Computed values

Calculations on the (11-20) surface of CaPtAs [P-6m2] (6.3 Å film) with PBEsol yield a surface energy of 1.11 J/m2.
Calculations on a neutral molybdenum antisite on the silicon site (next to 8 Mo and 2 Si) in TaMo4Si3 [C2/c, no. 15] (32-atom simulation cell, with respect to the elemental phases) with PET-MAD-S 1.6 (machine-learned potential) yield a defect formation energy of 2.53 eV.